Calculated properties

| Compound | Case | Theory | Remark | Result |
|---|---|---|---|---|
| clean Pt(111) | ordered monolayer of the phosphonic acid C11H26NO3P (R-PO(OH)2 → RPO3H* + ½ H2, R = 11-aminoundecyl) | r2SCAN+rVV10 on rev-vdW-DF2 geometries | not checked against measurements; a small difference, which magnifies errors; at one density or more, includes a rearrangement of the surface | ΔE per added molecule (4.28 → 5.00 molecules/nm², ΔE < 0 favorable) -2.6 eV |
| bare α-Al2O3(0001) | ordered monolayer of the carboxylic acid C7H5F9O2 (R-COOH → RCOO* + H*, R = 1H,1H,2H,2H-perfluorohexyl, H* on a surface anion) | r2SCAN+rVV10 on rev-vdW-DF2 geometries | not checked against measurements; a small difference, which magnifies errors; at one density or more, includes a rearrangement of the surface; at one density or more, a surface atom has sunk, which raises the work function, and another form may be as low | ΔE per added molecule (2.04 → 2.56 molecules/nm², ΔE < 0 favorable) -2.2 eV |
| uncovered (110) surface of TiO2 with the rutile structure | ordered monolayer of the thiol C12H23F3S (R-SH → RS* + H*, R = 12,12,12-trifluorododecyl, H* on a surface anion) | BEEF-vdW on rev-vdW-DF2 geometries | not checked against measurements; sensitive to the slab's thickness; a small difference, which magnifies errors; at one density or more, not every molecule is bonded to the surface; at one density or more, protons moved, so the layer isn't quite the equation's product | ΔE per added molecule (3.49 → 3.92 molecules/nm², ΔE < 0 favorable) -2.4 eV |
| uncovered (110) surface of SnO2 with the rutile structure | ordered monolayer of the carboxylic acid C13H23F3O2 (R-COOH → RCOO* + H*, R = 12,12,12-trifluorododecyl, H* on a surface anion) | rev-vdW-DF2 | not checked against measurements; sensitive to the slab's thickness; a small difference, which magnifies errors; at one density or more, not every molecule is bonded to the surface; at one density or more, protons moved, so the layer isn't quite the equation's product | ΔE per added molecule (3.11 → 4.66 molecules/nm², ΔE < 0 favorable) -1.7 eV |
| pristine (10-10) face of AlN | ordered monolayer of the phosphonic acid C11H25O3P (R-PO(OH)2 → RPO3H* + H*, R = undecyl, H* on a surface anion) | BEEF-vdW on rev-vdW-DF2 geometries | not checked against measurements; a small difference, which magnifies errors; at one density or more, protons moved, so the layer isn't quite the equation's product | ΔE per added molecule (2.59 → 3.24 molecules/nm², ΔE < 0 favorable) -7.2 eV |
| pristine m-ZrO2(001) | ordered monolayer of the carboxylic acid C9H18O2 (R-COOH → RCOO* + H*, R = octyl, H* on a surface anion) | r2SCAN+rVV10 on rev-vdW-DF2 geometries | not checked against measurements; the surface may rebuild to a lower form; a small difference, which magnifies errors; at one density or more, includes a rearrangement of the surface | ΔE per added molecule (2.48 → 3.73 molecules/nm², ΔE < 0 favorable) -2.8 eV |
| clean Rh(111) | ordered monolayer of the alcohol C12H26O (R-OH → RO* + ½ H2, R = dodecyl) | rev-vdW-DF2 | not checked against measurements; a small difference, which magnifies errors | ΔE per added molecule (4.02 → 4.60 molecules/nm², ΔE < 0 favorable) -1.0 eV; ΔE per added molecule (4.60 → 5.36 molecules/nm², ΔE < 0 favorable) -0.4 eV |
| bare rutile GeO2(110) | ordered monolayer of the amine C4H11N (R-NH2 → RNH2*, R = butyl) | BEEF-vdW on rev-vdW-DF2 geometries | not checked against measurements; sensitive to the slab's thickness; a small difference, which magnifies errors; at one density or more, not every molecule is bonded to the surface | ΔE per added molecule (3.74 → 4.20 molecules/nm², ΔE < 0 favorable) -1.5 eV |
| adsorbate-free hexagonal-phase La2O3(0001) | ordered monolayer of the sulfonic acid C10H5F17O3S (R-SO3H → RSO3* + H*, R = 1H,1H,2H,2H-perfluorodecyl, H* on a surface anion) | r2SCAN+rVV10 on rev-vdW-DF2 geometries | not checked against measurements; a small difference, which magnifies errors; at one density or more, includes a rearrangement of the surface | ΔE per added molecule (2.49 → 2.99 molecules/nm², ΔE < 0 favorable) -3.7 eV; ΔE per added molecule (2.99 → 3.74 molecules/nm², ΔE < 0 favorable) -3.9 eV |
| pristine (100) face of ZrN | ordered monolayer of the carboxylic acid C9H18O2 (R-COOH → RCOO* + ½ H2, R = octyl) | rev-vdW-DF2 | not checked against measurements; a small difference, which magnifies errors | ΔE per added molecule (3.18 → 3.82 molecules/nm², ΔE < 0 favorable) -3.7 eV; ΔE per added molecule (3.82 → 4.77 molecules/nm², ΔE < 0 favorable) -3.5 eV |
| pristine (100) face of MgO | ordered monolayer of the alcohol C8H18O (R-OH → RO* + H*, R = octyl, H* on a surface anion) | optB88-vdW on rev-vdW-DF2 geometries | not checked against measurements; a small difference, which magnifies errors; at one density or more, protons moved, so the layer isn't quite the equation's product | ΔE per added molecule (3.25 → 3.79 molecules/nm², ΔE < 0 favorable) -1.5 eV; ΔE per added molecule (3.79 → 4.55 molecules/nm², ΔE < 0 favorable) -2.2 eV |
| bare CoSi2(111), ending in a Si-Co-Si trilayer | ordered monolayer of the carboxylic acid C9H18O2 (R-COOH → RCOO* + ½ H2, R = octyl) | optB88-vdW on rev-vdW-DF2 geometries | not checked against measurements; a small difference, which magnifies errors; at one density or more, includes a rearrangement of the surface | ΔE per added molecule (4.10 → 5.47 molecules/nm², ΔE < 0 favorable) 1.3 eV |
| bare tetragonal SrTiO3(001), TiO2-ended | ordered monolayer of the amine C4H11N (R-NH2 → RNH2*, R = butyl) | rev-vdW-DF2 | not checked against measurements; a small difference, which magnifies errors | ΔE per added molecule (3.30 → 4.95 molecules/nm², ΔE < 0 favorable) -1.0 eV |
| pristine (110) face of RuAl | ordered monolayer of the thiol C7H8S (R-SH → RS* + ½ H2, R = benzyl) | BEEF-vdW on rev-vdW-DF2 geometries | not checked against measurements; r2SCAN+rVV10's magnetism here may be an artefact; a small difference, which magnifies errors; at one density or more, a ring has leant over, and binds through its carbons | ΔE per added molecule (3.19 → 3.99 molecules/nm², ΔE < 0 favorable) -2.4 eV |
| bare Pd(111) | ordered monolayer of the carboxylic acid C11H5F17O2 (R-COOH → RCOO* + ½ H2, R = 1H,1H,2H,2H-perfluorodecyl) | optB88-vdW on rev-vdW-DF2 geometries | not checked against measurements; r2SCAN+rVV10's magnetism here may be an artefact; a small difference, which magnifies errors; at one density or more, without spin, though the layer may be magnetic | ΔE per added molecule (2.54 → 3.05 molecules/nm², ΔE < 0 favorable) -1.9 eV |
| bare Ta(110) | ordered monolayer of the sulfonic acid C6H6O3S (R-SO3H → RSO3* + ½ H2, R = phenyl) | optB88-vdW on rev-vdW-DF2 geometries | not checked against measurements; a small difference, which magnifies errors; at one density or more, a ring has leant over, and binds through its carbons | ΔE per added molecule (3.72 → 4.35 molecules/nm², ΔE < 0 favorable) 0.0 eV |
| clean Re(0001) | ordered monolayer of the amine C18H39N (R-NH2 → RNH2*, R = octadecyl) | BEEF-vdW on rev-vdW-DF2 geometries | not checked against measurements; a small difference, which magnifies errors | ΔE per added molecule (3.81 → 4.36 molecules/nm², ΔE < 0 favorable) -0.6 eV; ΔE per added molecule (4.36 → 5.08 molecules/nm², ΔE < 0 favorable) 0.5 eV |
| clean Al(111) | ordered monolayer of the thiol C2H6S (R-SH → RS* + ½ H2, R = ethyl) | optB88-vdW on rev-vdW-DF2 geometries | not checked against measurements; a thicker slab binds a little more weakly; a small difference, which magnifies errors | ΔE per added molecule (3.63 → 4.15 molecules/nm², ΔE < 0 favorable) -1.2 eV; ΔE per added molecule (4.15 → 4.84 molecules/nm², ΔE < 0 favorable) -1.4 eV |
| clean Au(111) | ordered monolayer of the phosphonic acid C12H24F3O3P (R-PO(OH)2 → RPO3H* + ½ H2, R = 12,12,12-trifluorododecyl) | r2SCAN+rVV10 on rev-vdW-DF2 geometries | not checked against measurements; without the herringbone reconstruction; a small difference, which magnifies errors | ΔE per added molecule (3.43 → 3.92 molecules/nm², ΔE < 0 favorable) -1.7 eV; ΔE per added molecule (3.92 → 4.58 molecules/nm², ΔE < 0 favorable) -2.2 eV |